Calculated properties

Compound, Case, Functional, Remark, "Mo 3d5/2 BE (vs. E_F, one-point calibration to experiment) [eV]", Mo 3d5/2 core-level shift with respect to the substrate line [eV], "Mo 3d5/2 CLS in the initial-state approximation, relative to the substrate peak [eV]", Final-state term of ΔE_B(Mo 3d5/2) relative to the substrate peak [eV]
adsorbate-free Mo(110), "surface Mo atom (bonded to 10 Mo, and to 2 O of the adsorbate; 0.2 Å above the adsorbate-free surface's top heavy atom) beside intact adsorbed 2,2,6,6-tetramethyl-3,5-heptanedione (enol), 0.65 nm⁻² coverage", r2SCAN ΔSCF on r2SCAN+rVV10 geometries, "its lab check passed, but had no case like this", 228.07, 0.17, 0.34, -0.17